DFT results

Formula, Symmetry, Case, Functional, Electron work function [eV]
Mg-Pt compound Mg4Pt3, R-3m, "(0001) surface plane, thickness t = 21.2 Å", r2SCAN meta-GGA, 3.30